First-principles data

## Ti2FeSb (P21/m)
r2SCAN meta-GGA results
D(E$_F$): 0.53 per eV per atom

## Mg5Pd4Zn (P4/mmm)
r2SCAN meta-GGA results
D(E$_F$): 0.31 per eV per atom

## strontium bismuth antimonide (Sr$_4$Bi$_2$Sb) (#122)
r²SCAN+rVV10 results
D(E$_F$): 0.79 per eV per atom

## Ru-Ir compound Ru$_4$Ir$_3$ (#176)
r2SCAN meta-GGA results
D(E$_F$): 0.76 per eV per atom